monoclinic SnSi2O6 in C2, No. 5, +1.5% [100] uniaxial strain by DFT (PBEsol) -> energy relative to the unstrained cell 0.375 meV/atom, uniaxial stress, positive in tension 0.601 GPa
monoclinic In2GaAlAs4 in Pm, No. 6, under biaxial strain of +3% in the (100) plane by DFT (PBE) -> energy relative to the unstrained cell 16.67 meV/atom, mean in-plane stress, positive in tension 3.292 GPa
rhombohedral Zn3InAlO6 in R3m, No. 160, +1% biaxial (0001) strain at constant perpendicular cell length by DFT (r2SCAN) -> energy relative to the unstrained cell 2.512 meV/atom, mean in-plane stress, positive in tension 3.640 GPa
monoclinic SiGe in Cm, No. 8, +3.6% biaxial (001) strain at constant perpendicular cell length by GFN1-xTB (tight binding) -> energy relative to the unstrained cell 29.32 meV/atom, mean in-plane stress, positive in tension 5.024 GPa
Ti2CN in P4/mmm, -1.6% uniaxial strain along [100] by PET-MAD-S 1.6 (machine-learned potential) -> energy relative to the unstrained cell 3.162 meV/atom, uniaxial stress, positive in tension -6.481 GPa
tetragonal BaCaTiO4 in I4mm, No. 107, under biaxial strain of -0.8% in the (100) plane by MACE-MPA-0 (machine-learned potential) -> energy relative to the unstrained cell 1.159 meV/atom, mean in-plane stress, positive in tension -1.656 GPa
TiGe2O6 in C2, +2.25% biaxial strain in the (001) plane by DFT (PBE) -> energy relative to the unstrained cell 1.538 meV/atom, mean in-plane stress, positive in tension 1.014 GPa
orthorhombic TiSnS4 in Imma, No. 74, +2% [100] uniaxial strain by DFT (PBE) -> energy relative to the unstrained cell 2.010 meV/atom, uniaxial stress, positive in tension 1.497 GPa
BiSbSTe2, two-dimensional (2D) nanosheet, biaxially strained in plane by +0.5% by CHGNet 0.3.0 (machine-learned potential) -> energy relative to the unstrained cell 0.109 meV/atom, mean in-plane stress, positive in tension 0.113 N/m
trigonal Mg3P2 in P-3m1, No. 164, under biaxial strain of +1% in the (0001) plane by PET-OMat-S (machine-learned potential) -> energy relative to the unstrained cell 1.742 meV/atom, mean in-plane stress, positive in tension 1.396 GPa
orthorhombic Fe3C in Pnma, No. 62, under biaxial strain of -2.4% in the (001) plane by PET-OMat-S (machine-learned potential) -> energy relative to the unstrained cell 11.65 meV/atom, mean in-plane stress, positive in tension -8.175 GPa
InAlN2 in P3m1, +1% uniaxial strain along [0001], other dimensions held by DFT (PBEsol) -> energy relative to the unstrained cell 1.236 meV/atom, uniaxial stress, positive in tension 3.284 GPa
Ag2GaAlS4 in I-4, +2.4% biaxial strain in the (001) plane, other dimensions held by DFT (PBEsol) -> energy relative to the unstrained cell 11.24 meV/atom, mean in-plane stress, positive in tension 3.408 GPa
10H-ZnS in P63mc, -1.5% biaxial strain in the (10-10) plane by PET-OMat-S (machine-learned potential) -> energy relative to the unstrained cell 3.790 meV/atom, mean in-plane stress, positive in tension -2.009 GPa
tetragonal Co3Pt2Ni3 in P-4m2, No. 115, under biaxial strain of +2% in the (001) plane by EAM (force field) -> energy relative to the unstrained cell 4.007 meV/atom, mean in-plane stress, positive in tension 2.603 GPa
WSeTe, two-dimensional (2D) nanosheet, +2.25% uniaxial strain along the shortest lattice vector by DFT-LDA -> energy relative to the unstrained cell 5.391 meV/atom, uniaxial stress, positive in tension 2.342 N/m
TaNbO5 in P21/m, +2.25% shear strain between [010] and [100] by SevenNet-l3i5 (machine-learned potential) -> energy relative to the unstrained cell 1.145 meV/atom, shear stress 1.132 GPa
SnSi3O8 in C2/m, +2% uniaxial strain along [010] by DFT (PBEsol) (remark: doubtful: it includes the strain energy of another functional's geometry) -> energy relative to the unstrained cell 8.047 meV/atom
orthorhombic AuCuSn8 in C222, No. 21, under biaxial strain of +1% in the (001) plane by SevenNet-l3i5 (machine-learned potential) -> energy relative to the unstrained cell 0.901 meV/atom, mean in-plane stress, positive in tension 0.561 GPa
SnGeSi4N8 in Pm, -2.4% uniaxial strain along [100] by PET-OMAD-S (machine-learned potential) -> energy relative to the unstrained cell 3.657 meV/atom, uniaxial stress, positive in tension -4.079 GPa
trigonal WZrS3Se in P3m1, No. 156, under biaxial strain of -2.4% in the (0001) plane by r2SCAN+D3(BJ) -> energy relative to the unstrained cell 18.13 meV/atom, mean in-plane stress, positive in tension -6.037 GPa
tetragonal BaSrHf2O6 in P4/mmm, No. 123, under biaxial strain of -0.8% in the (001) plane by DFT (PBE) -> energy relative to the unstrained cell 2.357 meV/atom, mean in-plane stress, positive in tension -3.103 GPa
orthorhombic HfNb2TiO8 in Cmm2, No. 35, +3% [001] uniaxial strain by DFT (PBEsol) -> energy relative to the unstrained cell 11.99 meV/atom, uniaxial stress, positive in tension 9.655 GPa
monoclinic Co3ZnF8 in P2/m, No. 10, -3% [010] uniaxial strain by PET-OMat-S (machine-learned potential) -> energy relative to the unstrained cell 3.896 meV/atom, uniaxial stress, positive in tension -3.389 GPa
orthorhombic Ge3Si7 in Imm2, No. 44, under biaxial strain of +3% in the (001) plane by Tersoff (force field) -> energy relative to the unstrained cell 16.41 meV/atom, mean in-plane stress, positive in tension 4.094 GPa
Si5C4Ge in Imm2, -2.25% biaxial strain in the (001) plane by DFT (r2SCAN) (remark: doubtful) -> energy relative to the unstrained cell 13.82 meV/atom
monoclinic BaSrTi2O6 in Cm, No. 8, under biaxial strain of +3% in the (001) plane by MACE-MPA-0 (machine-learned potential) -> energy relative to the unstrained cell 7.957 meV/atom, mean in-plane stress, positive in tension 3.239 GPa
B4 ZnO, +1% [11-20] uniaxial strain by DFT (PBE) -> energy relative to the unstrained cell 0.432 meV/atom, uniaxial stress, positive in tension 1.173 GPa
orthorhombic Ag2CuSn in Pmm2, No. 25, -1% [010] uniaxial strain by SevenNet-l3i5 (machine-learned potential) -> energy relative to the unstrained cell 0.174 meV/atom, uniaxial stress, positive in tension -0.317 GPa
rhombohedral Li2ZrTeO6 in R3, No. 146, under biaxial strain of +1.6% in the (0001) plane by r2SCAN+D3(BJ)-ATM+SOC -> energy relative to the unstrained cell 3.837 meV/atom, mean in-plane stress, positive in tension 3.531 GPa
trigonal In2PSb in P3m1, No. 156, -3.6% biaxial (10-10) strain at constant perpendicular cell length by DFT (PBEsol) (remark: doubtful) -> energy relative to the unstrained cell 34.63 meV/atom
rhombohedral ScInN2 in R-3m, No. 166, under biaxial strain of +0.5% in the (0001) plane by DFT (PBE) -> energy relative to the unstrained cell 0.697 meV/atom, mean in-plane stress, positive in tension 2.020 GPa